* Cl6CsCuTl in C2: r2SCAN+U+rVV10 depth of the other spin channel's band edge below the valence band maximum 0.24 eV, opposite-spin CBM relative to the overall CBM 0.90 eV
* O6Sc3Ti in P-1: r2SCAN+U depth of the other spin channel's band edge below the valence band maximum 3.27 eV, opposite-spin CBM relative to the overall CBM 0.18 eV
* CrF7Pb2 in P21/c: r2SCAN+U depth of the other spin channel's band edge below the valence band maximum 1.02 eV, opposite-spin CBM relative to the overall CBM 0.71 eV
* CeCl8Cu2Na in P-1: r2SCAN+U depth of the other spin channel's band edge below the valence band maximum 0.50 eV, opposite-spin CBM relative to the overall CBM 0.29 eV
* Ca4Mn3O3(BO3)3(CO3) in P63: r2SCAN+U depth of the other spin channel's band edge below the valence band maximum 1.77 eV, opposite-spin CBM relative to the overall CBM 1.19 eV
* C22H26Br2CuN2O4 in P-1: r2SCAN+rVV10 depth of the other spin channel's band edge below the valence band maximum 0.07 eV, opposite-spin CBM relative to the overall CBM 0.89 eV
* Mn3O2F4 in C2: r2SCAN+U depth of the other spin channel's band edge below the valence band maximum 1.92 eV, opposite-spin CBM relative to the overall CBM 2.69 eV
* FeLi4O12W3 in P2: r2SCAN+U depth of the other spin channel's band edge below the valence band maximum 0.97 eV, opposite-spin CBM relative to the overall CBM 0.06 eV
* O5RhSr2Zn in Cmc21: r2SCAN meta-GGA depth of the other spin channel's band edge below the valence band maximum 0.11 eV, opposite-spin CBM relative to the overall CBM 1.15 eV
* TlBa2PuF8 in I-4m2: r2SCAN+U depth of the other spin channel's band edge below the valence band maximum 2.21 eV, opposite-spin CBM relative to the overall CBM 0.99 eV
* Br7Cs3Nb in Cm: r2SCAN+rVV10 depth of the other spin channel's band edge below the valence band maximum 1.45 eV, opposite-spin CBM relative to the overall CBM 0.48 eV
* B5CuO10Tb in Ibam: r2SCAN+U depth of the other spin channel's band edge below the valence band maximum 0.20 eV, opposite-spin CBM relative to the overall CBM 2.91 eV
* CsF6MoZn in Imma: r2SCAN+U depth of the other spin channel's band edge below the valence band maximum 1.32 eV, opposite-spin CBM relative to the overall CBM 0.19 eV
* CeNa2S4U in P2/m: r2SCAN meta-GGA depth of the other spin channel's band edge below the valence band maximum 2.76 eV, opposite-spin CBM relative to the overall CBM 0.41 eV
* Rb2PuCl5 in Pnma: r2SCAN+U depth of the other spin channel's band edge below the valence band maximum 1.46 eV, opposite-spin CBM relative to the overall CBM 1.64 eV
* F18Mn7 in P-1: r2SCAN+U depth of the other spin channel's band edge below the valence band maximum 3.15 eV, opposite-spin CBM relative to the overall CBM 3.08 eV